HgAlSCl [P3m1] by r2SCAN+D3(BJ) => lattice constant a 3.590 Å, unit-cell edge length c 9.270 Å
Rb2NaInF6 [Fm-3m], Li_Na, 1 out of 4 by r²SCAN => lattice constant a 8.598 Å, average distance from the dopant site to its 6 nearest neighbors 2.187 Å, relative variation of the volume per atom -2.103 %
L12 Pt3In [Pm-3m], vanadium at the In position, 1 out of 8 by r²SCAN => lattice constant a 3.998 Å, average distance from the dopant site to its 12 nearest neighbors 2.746 Å, relative variation of the volume per atom -1.206 %
Ca3PdGa3Ge2 [P31m], Si_Ge, 1 out of 6 by r²SCAN => lattice constant a 6.929 Å, unit-cell edge length c 4.369 Å, average distance from the dopant site to its 9 nearest neighbors 2.899 Å, relative variation of the volume per atom -0.334 %
Cd3HgS4 [P-43m], Al substituting for Hg, 1 in 4 by r²SCAN => lattice constant a 5.882 Å, average distance from the dopant site to its 4 nearest neighbors 2.289 Å, relative variation of the volume per atom -0.758 %
MgLa2GeO6 [R-3], Nb substituting for La, 1 in 8 by GGA-PBEsol => lattice constant a 5.500 Å, unit-cell edge length c 13.30 Å, average distance from the dopant site to its 3 nearest neighbors 2.173 Å, relative variation of the volume per atom -0.064 %
CuAl6 [I4/mmm] by r²SCAN => lattice constant a 2.821 Å, unit-cell edge length c 26.57 Å, volumetric mass density 3.541 g/cc, mean distance to the closest neighbouring atom 2.715 Å, minimum interatomic distance 2.591 Å
Ni3Cu4 [R3m], Ag_Cu (site 1 of 4), 6.25% Ag doping by r²SCAN => lattice constant a 2.508 Å, unit-cell edge length c 43.27 Å, average distance from the dopant site to its 12 nearest neighbors 2.560 Å, relative variation of the volume per atom 2.082 %
silver indium diselenide [R-3m], Cl_Se, 1 out of 26 by GGA-PBEsol => lattice constant a 3.940 Å, unit-cell edge length c 19.41 Å, average distance from the dopant site to its 6 nearest neighbors 2.882 Å, relative variation of the volume per atom 0.308 %
Ta3Ir [Pm-3n] by r²SCAN => lattice constant a 5.145 Å, volumetric mass density 17.92 g/cc, mean distance to the closest neighbouring atom 2.649 Å, average distance between Ir and its 12 nearest neighbours 2.876 Å
PbSnSSe [Cm] by r2SCAN+rVV10 => lattice constant a 14.51 Å, b lattice parameter 4.150 Å, unit-cell edge length c 8.775 Å
zinc dibromide [I-42d], Ga_Zn, 1 out of 10 by r²SCAN => lattice constant a 5.838 Å, unit-cell edge length c 10.77 Å, average distance from the dopant site to its 4 nearest neighbors 2.601 Å, relative variation of the volume per atom 1.597 %